DFT-HSE06 predicts that a pair made of a substitutional yttrium impurity at the aluminum site and a substitutional zirconium impurity at the aluminum site in AlN (charge -1, spin 1, about Cs symmetry, nucleus: Al with 4 N at 1.88 to 1.90 Å, 5.41 Å from the atom with the most spin, mean of 2 alike) (remark: sensitive to the k-mesh) has a ²⁷Al nuclear quadrupole coupling constant (NQCC) of 1.71 MHz, an electric field gradient asymmetry parameter of 0.10, a ∫(ρ↑ − ρ↓) dV over the atom's Voronoi cell of 0.002 electrons, an integrated s spin density inside the atomic PAW sphere of 0.001 electrons and an integrated p spin density inside the atomic PAW sphere of 0.001 electrons.